Computed values

harmonic transition-state theory on r2SCAN+rVV10//rev-vdW-DF2 run on reaction Ru(CH2CHCH2)2(cod)* → Ru(CH2CHCH2)2* + cod* on Ru(0001) precovered with 7.5 O per nm², 1.59 nm² cell, cod: 1,5-cyclooctadiene (remark: the same calculation in rev-vdW-DF2 missed its lab check on clean surfaces' barriers; may be too fast, as any rise to the separated fragments isn't counted) finished: log10 of the forward rate constant in s⁻¹ (200 °C) = -3.9, log10 of the forward rate constant in s⁻¹ (300 °C) = -0.9, log10 of the forward rate constant in s⁻¹ (400 °C) = 1.2, log10 of the reaction probability per collision from the gas (300 °C, if the layer doesn't block it) = -2.0